First-principles data

r2SCAN+rVV10 with HSE06 band edges gives the interface between Rh(001) and β-gallia-structured Al$_2$O$_3$(100) a Φ$_{Bn}$ of 2.92 eV.
r2SCAN meta-GGA predicts that D022 Al$_3$Ti (space group I4/mmm) has a calculated electronic band gap of 0.00 eV. In the lab, Al3Ti (phase not stated) shows a band gap of 0 eV (metallic, no gap).